{"compound": "gaseous GeMe2(CF3)", "system": "name: dimethyl(trifluoromethyl)germanium", "method": "G0W0@ωB97X-D3(BJ)//ωB97X-D3(BJ)", "remark": "not checked against measurements", "ionisation energy of occupied level 7, counted from the highest, degenerate levels grouped [eV]": 14.6, "ionisation energy of occupied level 8, counted from the highest, degenerate levels grouped [eV]": 14.7, "ionisation energy of occupied level 9, counted from the highest, degenerate levels grouped [eV]": 14.7, "ionisation energy of occupied level 10, counted from the highest, degenerate levels grouped [eV]": 14.7, "ionisation energy of occupied level 11, counted from the highest, degenerate levels grouped [eV]": 14.9, "ionisation energy of occupied level 12, counted from the highest, degenerate levels grouped [eV]": 15.0}
{"compound": "reaction NiCp(NO)* → Ni(Cp)* + NO* on Ni/Si-terminated NiSi(111) precovered with 1.9 (Cp) per nm²", "system": "slab cell with a surface area of 1.54 nm²", "method": "harmonic transition-state theory on optB88-vdW//rev-vdW-DF2", "remark": "the same calculation in rev-vdW-DF2 missed its lab check on clean surfaces' barriers; may be too fast, as any rise to the separated fragments isn't counted", "log10 of the forward rate constant in s⁻¹ at 200 °C": 8.2, "log10 of the forward rate constant in s⁻¹ at 300 °C": 9.0, "log10 of the forward rate constant in s⁻¹ at 400 °C": 9.5, "log10(reaction probability per collision from the gas) at 300 °C, site blocking by the layer ignored": 0.0}
{"compound": "Al(CH2CHCH2)Cl(ads) → AlCl(ads) + CH2CHCH2(ads) on NiAl(100) with Al termination", "method": "RPBE//rev-vdW-DF2", "remark": "this method puts whole depositions too far uphill", "reaction energy for separately adsorbed reactants and products [eV]": -0.91}
{"compound": "the reaction Si(CH3)3(OCH(CH2N(CH3)2)(CH3))* → dmap* + Si(CH3)3* on Ni(111)", "system": "dmap: 1-dimethylamino-2-propoxide", "method": "optB88-vdW//rev-vdW-DF2", "remark": "the same calculation in rev-vdW-DF2 missed its lab check", "Ea from the adsorbed reactant [eV]": 1.46, "ETS relative to the gas-phase reactant [eV]": -0.19}
{"compound": "gas-phase abstraction reaction of Al(C2H5)3 with CF3 to give Al(C2H4)(C2H5)2 and CHF3", "method": "transition-state theory with Eckart tunneling on ωB97M-V//ωB97X-D3(BJ)", "log10 rate constant (cm3 molecule-1 s-1, 100 °C, high-P limit)": -16.1, "log10 rate constant (cm3 molecule-1 s-1, 200 °C, high-P limit)": -15.8, "log10 rate constant (cm3 molecule-1 s-1, 300 °C, high-P limit)": -15.6, "log10 rate constant (cm3 molecule-1 s-1, 400 °C, high-P limit)": -15.4}
{"compound": "gallium arsenide", "system": "Sn_Ga-C_As, charge 0, atom: C with 3 Ga at 2.06 Å and 1 Sn at 2.21 Å, part of the defect", "method": "PBEsol ΔSCF on r2SCAN geometries", "remark": "such values missed their lab check; one k-point can split like atoms by about 0.3 eV", "C 1s core-level shift with respect to C_As in the -1 charge state [eV]": 0.47}
{"compound": "the aqueous equilibrium [Ru(OH)4(H2O)2] + C2H2O4 ⇌ [RuO(C2O4)(H2O)3] + 2 H2O", "system": "ligand, in any protonation state: oxalate", "method": "ωB97M-V/C-PCM//B3LYP-D4 with no outer waters", "remark": "not checked against measurements, and ωB97M-V/SMD's mean absolute error on binding constants is 9.3 log units", "log K value for the reaction at 25 °C": 13.5}
{"compound": "amorphous InZnO_x (In/Zn = 2/1)", "system": "O atom (bonded to 1 In and 3 Zn; 2.49 Å from the defect) at interstitial H (charge -1; as a hydroxyl; nearest metals Zn at 2.4 Å, Zn at 2.5 Å, Zn at 2.5 Å, Zn at 2.6 Å and In at 3.0 Å)", "method": "HSE06 on r2SCAN geometries", "remark": "such values missed their lab check; a learned potential made the glass; it may ionize in a larger cell; metals trap two of the electrons, and in HSE06 such forms are almost never as stable as charge +1; the sign means little, as η is near 1", "¹⁷O quadrupole coupling C_Q (eQV_zz/h) [MHz]": -2.92}
{"compound": "Pt on Si's site with added H near the interface of SiO2 on Si(001)", "system": "3.6 Å into the Si from interface 1", "method": "HSE06 hybrid DFT", "remark": "one site in one model; not checked against measurements", "hydrogen binding energy at εF = ε_VBM(Si), taking interstitial H at a depth of 7.1 Å in Si as the reference (positive when binding is favourable) [eV]": 1.07, "Eb (relative to H_i at 7.1 Å depth in Si, EF = EV + Eg/2 of Si, positive if bound) [eV]": 1.43, "energy gained on trapping H from an interstitial site 7.1 Å deep in the Si with EF at the bottom of the Si conduction band [eV]": 1.59}
{"compound": "Ta(CH3)3Cl2 adsorbed on the N(CH3)2-precovered Si-terminated TaSi2(10-12) surface (3.9 N(CH3)2/nm²)", "system": "slab cell with a surface area of 1.53 nm²", "method": "r2SCAN+rVV10//rev-vdW-DF2", "remark": "the same calculation in rev-vdW-DF2 missed its lab check on clean surfaces", "ΔE_ads (negative for stable adsorption) [eV]": -0.56}
{"compound": "Sb2Te3", "system": "recoiling Sb atom, tetradymite structure, bonded to 6 Te, 140-atom cell at 0 K, at r2SCAN+rVV10's lattice, kicked along [-0.49 -0.51 1 -0.26], 24° from pointing at a bonded neighbour, on a line that passes 1.3 Å from the Te atom 2.9 Å ahead", "method": "r2SCAN molecular dynamics", "remark": "not checked against measurements", "threshold displacement energy for any permanent damage [eV]": 12.5}
{"compound": "HfO2 + 3.12 at.% Be (cation basis), orthorhombic Pbca, antipolar, with 1.56% of O sites empty to balance the dopant charge", "system": "lattice-matched to the polar phase's (001) plane under +2% biaxial strain, own minimum-energy orientation, cation disorder from a single Hf31BeO63 SQS", "method": "r2SCAN+rVV10", "effective coordination of Be atoms": 3.0, "mean bond length around Be [Å]": 1.591, "effective coordination of Hf atoms": 6.7, "mean bond length around Hf [Å]": 2.144, "effective coordination of O atoms": 3.3, "mean bond length around O [Å]": 2.119}
{"compound": "Ti at the Ta-terminated Cu(111)/B1-TaN(111) coincidence interface", "system": "1 solute per 0.72 nm², 13:9 surface unit cell match, twist angle 13.9°, TaN strain -2.3% and -2.3%", "method": "r2SCAN meta-GGA", "remark": "not checked against measurements; an idealized interface, with no sites tried inside the TaN; the partner has distorted", "energy change on moving the solute from a substitutional site in bulk Cu to the most stable segregation site [eV]": -0.44}
{"compound": "gaseous Mg(allyl)", "system": "name: (allyl)magnesium", "method": "G0W0@ωB97X-D3(BJ)//ωB97X-D3(BJ)", "remark": "not checked against measurements", "ionisation energy of occupied level 7, counted from the highest, degenerate levels grouped [eV]": 14.6, "ionisation energy of occupied level 8, counted from the highest, degenerate levels grouped [eV]": 16.1, "ionisation energy of occupied level 9, counted from the highest, degenerate levels grouped [eV]": 18.5, "ionisation energy of occupied level 10, counted from the highest, degenerate levels grouped [eV]": 21.4, "ionisation energy of occupied level 11, counted from the highest, degenerate levels grouped [eV]": 25.0}
{"compound": "aluminum nitride", "system": "v_N-Ga_Al, charge +2, spin 1/2, about Cs symmetry, nucleus: Al with 4 N at 1.87 to 1.92 Å, 6.35 Å from the atom with the most spin, mean of 2 alike", "method": "PBEsol on HSE06 geometries", "Voronoi spin population of the atom [electrons]": 0.003}
{"compound": "HfO2 layer on the (001) surface of germanium", "system": "O atom (bonded to 1 Ge at 1.73 Å and 1 Hf at 2.00 Å with an angle of 171°; 3.7 Å from the defect's centre; 0.8 Å into the amorphous HfO2 from the interface) at a Ge dangling bond (backed by three Ge) (charge -1; 0.2 Å into the Ge from the interface) in a stack", "method": "PBEsol ΔSCF on HSE06 geometries", "remark": "atoms' shifts narrowly missed their lab check; one small model of the interface", "O 1s chemical shift from the average binding energy in the bulk-like region of the amorphous HfO2 in the absence of the defect [eV]": -0.47, "initial-state (IS) core-level shift ΔEIS of O 1s, with the mean binding energy inside the defect-free amorphous HfO2 taken as zero [eV]": -0.03, "core-hole screening part of the oxygen 1s XPS peak shift from the mean position inside the defect-free amorphous HfO2 layer [eV]": -0.44}